Computed values

r²SCAN gives B at the Σ19 (116)[1-10] symmetric tilt grain boundary in bcc W (one solute atom per 0.62 nm²) (remark: not checked against measurements) a free-surface segregation energy from an interstitial site in bulk W (negative if bound) (solute left where the cleavage finds it) of -3.75 eV.